Computed values

At the HSE level, Cs2KRbPt2C4 (Cm) shows a mean distance from Rb to its 9 nearest neighbours of 3.497 Å and a mean distance from K to its 9 nearest neighbours of 3.461 Å.